r2SCAN+rVV10 run on aminated monoclinic HfO2(001) with 3.8 × 10¹⁴ cm⁻² bridging NH2 and 3.8 × 10¹⁴ cm⁻² bridging OH, C atom (bonded to O and 2 C, and to N of the surface) of intact adsorbed hexafluoroacetylacetone (enol), 0.95 nm⁻² coverage (remark: the surface is metastable, as it has a lower form; at best metastable, as a reacted form is lower; a bond of the surface opens) finished: d(C–O) = 1.38 Å, d_min(C–C) = 1.51 Å, d_max(C–C) = 1.55 Å, adsorbate–surface C–N bond length = 1.50 Å, z coordinate relative to the highest non-hydrogen atom of the slab without adsorbate = 1.6 Å
r2SCAN+rVV10 run on dimerized Si(100) (2×1) with a monolayer of H, one on each dimer atom, C atom (in C5H7NiO2; bonded to O and 2 C; one of 2 alike) of the adsorbed product of the step Si-H* + Ni(acac)2 → Si-Ni(acac)* + Hacac, 0.85 nm⁻² coverage (remark: the product may have lower forms) finished: d(C–O) = 1.28 Å, d_min(C–C) = 1.39 Å, d_max(C–C) = 1.50 Å, z coordinate relative to the highest non-hydrogen atom of the slab without adsorbate = 3.3 Å